r2SCAN+rVV10 predicts that Sr₆Bi₂SbN [No. 14] has a mean atomic volume of 35.1 Å³/atom.
DFT-r2SCAN predicts that Th2PbC [R-3m] has a mean atomic volume of 25.6 Å³/atom.